First-principles data

Q: What does DFT-PBEsol give for Y2W (I4/mmm)?
A: The electronic density of states near the Fermi level (within about 0.2 eV) is 1.447 states/eV per atom and the average v<sub>F</sub> is 3.391 10⁵ m/s.

Q: What does PBEsol+SOC give for SmCoSi (P4/nmm)?
A: The electronic density of states near the Fermi level (within about 0.2 eV) is 3.191 states/eV per atom, the largest atomic spin magnetic moment is 5.436 μB and the maximum absolute site-resolved orbital moment m<sub>orb</sub> is 1.702 μB.

Task: estimate the DFT-r2SCAN result for NbZn<sub>4</sub> (R-3m).
Answer: electronic density of states near the Fermi level (within about 0.2 eV) 0.457 states/eV per atom

Q: What does DFT-PBEsol give for CNdPRu2 (Cmcm)?
A: The electronic density of states near the Fermi level (within about 0.2 eV) is 1.269 states/eV per atom, the spin polarization near E<sub>F</sub> is 67.31 % and the largest atomic spin magnetic moment is 2.920 μB.

Q: What does MS-B86bl give for CrRh<sub>4</sub> (I4/m) ((001) biaxial strain, ε<sub>∥</sub> = -3%, ε<sub>⊥</sub> = 0)?
A: The electronic density of states near the Fermi level (within about 0.2 eV) is 0.857 states/eV per atom, the spin polarization near E<sub>F</sub> is 26.28 % and the largest atomic spin magnetic moment is 2.274 μB.

Task: estimate the DFT-PBEsol result for Fe3Co (Immm).
Answer: electronic density of states near the Fermi level (within about 0.2 eV) 0.629 states/eV per atom, average v<sub>F</sub> 4.003 10⁵ m/s, spin polarization near E<sub>F</sub> -2.05 % and largest atomic spin magnetic moment 2.550 μB

Task: estimate the MS-PBEl result for GeSi<sub>6</sub>C (R3m).
Answer: electronic density of states near the Fermi level (within about 0.2 eV) 0.034 states/eV per atom

Task: estimate the DFT-r2SCAN result for Mn<sub>2</sub>Fe<sub>2</sub>Co<sub>3</sub> (R3m).
Answer: electronic density of states near the Fermi level (within about 0.2 eV) 0.758 states/eV per atom, spin polarization near E<sub>F</sub> -61.95 % and largest atomic spin magnetic moment 3.722 μB